First-principles data

Q: What does r2SCAN meta-GGA give for an O atom (bonded to 1 In, 1 Ga and 1 Zn; 1.58 Å from the defect) at interstitial H (charge +1; as a hydroxyl; nearest metals In at 2.5 Å, Zn at 2.5 Å, In at 2.7 Å, In at 2.7 Å and Zn at 2.7 Å) in In-Ga-Zn oxide (amorphous, 1:1:2 metal atomic ratio) (remark: not checked against measurements; a learned potential made the glass; without the cell's charged background, about 0.2 eV higher per unit of positive charge; with the core hole its sign may differ)?
A: The initial-state O 1s core-level binding energy shift relative to the O average in the defect-free film is -0.03 eV and the O 1s binding energy shift in the initial-state approximation, relative to the same atom without the defect is 0.39 eV.

Q: What does r2SCAN meta-GGA give for an O atom (neighbours Ga at 1.86 Å (which has 5 O), Zn at 1.93 Å (4 O), Zn at 1.95 Å (5 O); 3.22 Å from the defect) at an O vacancy (charge +2; the missing O was bonded to 1 Ga and 3 Zn; nearest metals Ga at 2.5 Å, Zn at 2.6 Å, Zn at 2.7 Å, Zn at 2.8 Å and Ga at 3.6 Å) in amorphous Ga-Zn oxide (Ga:Zn = 1:1) (remark: not checked against measurements; a learned potential made the glass; includes a lasting rearrangement of the glass; without the cell's charged background, about 0.2 eV higher per unit of positive charge; with the core hole its sign may differ)?
A: The initial-state O 1s core-level binding energy shift relative to the O average in the defect-free film is -0.94 eV and the O 1s binding energy shift in the initial-state approximation, relative to the same atom without the defect is -1.28 eV.

Task: estimate the r2SCAN meta-GGA result for an O atom (bonded to 1 In and 2 Zn; 1.82 Å from the defect) at interstitial H (charge -1; as a hydroxyl; nearest metals Zn at 2.5 Å, In at 2.6 Å, In at 2.6 Å, Zn at 2.9 Å and Ga at 3.0 Å) in In-Ga-Zn oxide (amorphous, 2:2:1 metal atomic ratio) (remark: not checked against measurements; a learned potential made the glass; metals trap two of the electrons, and in HSE06 such forms are almost never as stable as charge +1; includes a lasting rearrangement of the glass; without the cell's charged background, about 0.2 eV higher per unit of positive charge; with the core hole its sign may differ).
Answer: initial-state O 1s core-level binding energy shift relative to the O average in the defect-free film -0.48 eV and O 1s binding energy shift in the initial-state approximation, relative to the same atom without the defect 0.25 eV

Q: What does r2SCAN meta-GGA give for an O atom (bonded to 1 Ga and 3 Zn; 3.60 Å from the defect) at an O vacancy holding one H (charge +1; as H on metal; the missing O was bonded to 4 Zn; nearest metals Zn at 1.8 Å, Zn at 2.0 Å, Zn at 2.5 Å, Zn at 3.0 Å and Ga at 3.0 Å) in amorphous Ga-Zn oxide (Ga:Zn = 1:2) (remark: not checked against measurements; a learned potential made the glass; without the cell's charged background, about 0.2 eV higher per unit of positive charge; with the core hole its sign may differ)?
A: The initial-state O 1s core-level binding energy shift relative to the O average in the defect-free film is 0.52 eV and the O 1s binding energy shift in the initial-state approximation, relative to the same atom without the defect is 0.04 eV.

Q: What does r2SCAN meta-GGA give for an O atom (bonded to 4 In; 3.28 Å from the defect) at an O vacancy (charge 0; the missing O was bonded to 4 In; nearest metals In at 1.5 Å, In at 2.1 Å, In at 2.2 Å, In at 2.6 Å and Zn at 3.7 Å) in In-Ga-Zn oxide (amorphous, 5:1:6 metal atomic ratio) (remark: not checked against measurements; a learned potential made the glass; with the core hole its sign may differ)?
A: The initial-state O 1s core-level binding energy shift relative to the O average in the defect-free film is -0.05 eV and the O 1s binding energy shift in the initial-state approximation, relative to the same atom without the defect is -0.12 eV.

Q: What does r2SCAN meta-GGA give for an O atom (bonded to 3 Ga; 2.80 Å from the defect) at an O vacancy (charge +2; the missing O was bonded to 3 Ga; nearest metals Ga at 1.9 Å, Ga at 1.9 Å, Ga at 2.4 Å, Zn at 2.7 Å and Zn at 3.1 Å) in In-Ga-Zn oxide (amorphous, 1:3:2 metal atomic ratio) (remark: not checked against measurements; a learned potential made the glass; without the cell's charged background, about 0.2 eV higher per unit of positive charge; with the core hole its sign may differ)?
A: The initial-state O 1s core-level binding energy shift relative to the O average in the defect-free film is 0.15 eV and the O 1s binding energy shift in the initial-state approximation, relative to the same atom without the defect is 0.48 eV.

Q: What does r2SCAN meta-GGA give for an O atom (bonded to 2 In and 1 Ga; to 3 In and 1 Zn without the defect; 2.42 Å from the defect) at an O vacancy (charge +2; the missing O was bonded to 2 In and 2 Ga; nearest metals In at 2.2 Å, Ga at 2.2 Å, Ga at 2.3 Å, In at 2.4 Å and In at 3.0 Å) in In-Ga-Zn oxide (amorphous, 3:2:1 metal atomic ratio) (remark: not checked against measurements; a learned potential made the glass; includes a lasting rearrangement of the glass; without the cell's charged background, about 0.2 eV higher per unit of positive charge; with the core hole its sign may differ)?
A: The initial-state O 1s core-level binding energy shift relative to the O average in the defect-free film is 0.11 eV and the O 1s binding energy shift in the initial-state approximation, relative to the same atom without the defect is -0.04 eV.

Task: estimate the r2SCAN meta-GGA result for an O atom (bonded to 1 In and 2 Ga; 3.60 Å from the defect) at interstitial H (charge -1; as a hydroxyl; nearest metals Ga at 2.4 Å, Zn at 2.5 Å, Zn at 2.5 Å, Zn at 2.9 Å and Ga at 3.1 Å) in amorphous InGaZnO4 of low density (5.53 g/cm³) (remark: not checked against measurements; a learned potential made the glass; it may ionize in a larger cell; metals trap two of the electrons, and in HSE06 such forms are almost never as stable as charge +1; includes a lasting rearrangement of the glass; without the cell's charged background, about 0.2 eV higher per unit of positive charge; with the core hole its sign may differ).
Answer: initial-state O 1s core-level binding energy shift relative to the O average in the defect-free film 0.29 eV and O 1s binding energy shift in the initial-state approximation, relative to the same atom without the defect 0.07 eV

Task: estimate the r2SCAN meta-GGA result for an O atom (bonded to 1 In, 1 Ga and 1 Zn; 3.89 Å from the defect) at an O vacancy (charge 0; the missing O was bonded to 3 In and 1 Zn; nearest metals In at 1.8 Å, In at 2.0 Å, Zn at 2.1 Å, In at 2.6 Å and Ga at 3.3 Å) in In-Ga-Zn oxide (amorphous, 2:1:1 metal atomic ratio) (remark: not checked against measurements; a learned potential made the glass; with the core hole its sign may differ).
Answer: initial-state O 1s core-level binding energy shift relative to the O average in the defect-free film -0.02 eV and O 1s binding energy shift in the initial-state approximation, relative to the same atom without the defect -0.04 eV

Task: estimate the r2SCAN meta-GGA result for an O atom (bonded to 2 Ga and 1 Zn; 3.20 Å from the defect) at interstitial H (charge -1; as H on metal; nearest metals Ga at 1.6 Å, In at 2.4 Å, Zn at 2.9 Å, Ga at 2.9 Å and Ga at 3.0 Å) in In-Ga-Zn oxide (amorphous, 1:3:6 metal atomic ratio) (remark: not checked against measurements; a learned potential made the glass; usually not the lowest form at this charge; without the cell's charged background, about 0.2 eV higher per unit of positive charge; with the core hole its sign may differ).
Answer: initial-state O 1s core-level binding energy shift relative to the O average in the defect-free film -0.06 eV and O 1s binding energy shift in the initial-state approximation, relative to the same atom without the defect 0.00 eV

Task: estimate the r2SCAN meta-GGA result for an O atom (bonded to 2 In and 1 Ga; 2.85 Å from the defect) at an O vacancy holding one H (charge +1; as H on metal; the missing O was bonded to 3 In and 1 Zn; nearest metals In at 2.1 Å, In at 2.3 Å, Zn at 2.4 Å, In at 2.7 Å and Zn at 3.1 Å) in In-Ga-Zn oxide (amorphous, 4:2:3 metal atomic ratio) (remark: not checked against measurements; a learned potential made the glass; without the cell's charged background, about 0.2 eV higher per unit of positive charge; with the core hole its sign may differ).
Answer: initial-state O 1s core-level binding energy shift relative to the O average in the defect-free film -0.25 eV and O 1s binding energy shift in the initial-state approximation, relative to the same atom without the defect 0.04 eV

Q: What does r2SCAN meta-GGA give for an O atom (bonded to 3 In and 1 Zn; 3.13 Å from the defect) (the lower in shift of 2 such) at an O vacancy (charge 0; the missing O was bonded to 2 In and 3 Zn; nearest metals Zn at 1.7 Å, In at 2.0 Å, Zn at 2.2 Å, Zn at 2.6 Å and In at 2.6 Å) in amorphous oxide of In and Zn in the atomic ratio 1:1 (remark: not checked against measurements; a learned potential made the glass; with the core hole its sign may differ)?
A: The initial-state O 1s core-level binding energy shift relative to the O average in the defect-free film is 0.26 eV and the O 1s binding energy shift in the initial-state approximation, relative to the same atom without the defect is 0.11 eV.